Calculated properties

[PBEsol] InBi (indium monobismuthide) in P6̄m2, (112̄0) slab, 12.0 Å thick film: WF = 3.87 eV